BEEF-vdW on rescaled rev-vdW-DF2 geometries gives outward diffusion of O at the ferromagnetic Co(0001) surface (2.1 O atoms/nm², from its most stable site 2.15 to 4.3 Å deep to that up to 2.15 Å deep) an Ea (overall, without ZPE) of 1.62 eV.